{"compound": "Si vacancy near the interface of SiO2 on 4H-SiC(11-20)", "system": "4-fold C-coordinated site in 4H-SiC, 6.8 Å away from interface 2", "method": "HSE06 hybrid DFT", "remark": "one site in one model; this method missed its lab check", "vertical transition level for charge -1 to -2 above the VBM of 4H-SiC [eV]": 2.80, "E(q = -2, geometry of q = -1) − E(q = -2, relaxed geometry) [eV]": 0.37, "vertical transition level for charge -2 to -1 above the VBM of 4H-SiC [eV]": 2.09, "E(q = -1, geometry of q = -2) − E(q = -1, relaxed geometry) [eV]": 0.34, "configuration coordinate displacement ΔQ for the -1/-2 transition [amu^½ Å]": 0.8}